r2SCAN+rVV10 run on hydroxylated (0001) surface of wurtzite ZnO with 5.6 bridging OH groups per nm², N atom (in H8NSi3; bonded to 3 Si, and to Zn of the surface) of reacted trisilylamine (split into H8NSi3 (on O and Zn) and H (on Zn)), 0.92 nm⁻² coverage (remark: the slab has an unscreened polarization field; other products may be lower) finished: shortest bond length N-Si = 1.76 Å, longest bond length N-Si = 1.82 Å, bond length N-Zn (to the surface) = 2.15 Å, height above the adsorbate-free surface's top heavy atom = 0.9 Å